[DFT (PBEsol)] CaCoS2O8 in C2/m (remark: without LO-TO splitting): top zone-centre optical mode = 1195 1/cm
[N12] RbKZnO2 in I4mm: theoretical smallest direct gap = 2.095 eV